YBiTa<sub>2</sub>O<sub>8</sub> (P2)
functional: r²SCAN+rVV10
crystallographic density D<sub>x</sub>: 8.62 g/cc
energy relative to competing phases: 17 meV per atom
atomization energy per atom: 6.89 eV/atom

AgHgScI<sub>6</sub> (P312)
functional: r²SCAN+rVV10
highest hole effective mass in any crystal direction: 1.36 m0
energy separation between the highest and second-highest valence bands at the VBM k-point: 0.09 eV
smallest vertical gap to the next band up among states near the conduction band edge: 0.80 eV
minimum splitting between the top two valence bands near the VBM: 0.00 eV
m*<sub>max</sub> (electrons and holes, all directions): 1.36 m0
heavier of the conduction- and valence-band DOS masses: 4.26 m0

ScCl2 (R3m)
functional: PBEsol
E<sub>f</sub>: -2.0 eV/atom

ScHfOs<sub>2</sub> (Fm-3m)
functional: PBEsol
E<sub>f</sub>: -0.5 eV/atom

MgIn2S4 (Imma)
functional: r²SCAN+rVV10
crystallographic density D<sub>x</sub>: 4.12 g/cc
energy relative to competing phases: -15 meV per atom
atomization energy per atom: 3.83 eV/atom
measured: MgIn2S4 (spinel, Fd-3m): density = 4.132 g/cm³ (X-ray density)

BaInGa<sub>3</sub> (I4mm)
functional: phonons alone in r²SCAN, at 300 K
electron MFP at 300 K from r²SCAN: 8.4 nm

MgAg<sub>3</sub> (P6<sub>3</sub>/mmc)
functional: phonons alone in r²SCAN, at 300 K
electron MFP at 300 K from r²SCAN: 32.4 nm

LiPdCuSb (F-43m)
functional: r2SCAN
crystallographic density D<sub>x</sub>: 8.04 g/cc
energy relative to competing phases: 71 meV per atom
atomization energy per atom: 3.42 eV/atom
total DOS at the Fermi energy: 0.28 per eV per atom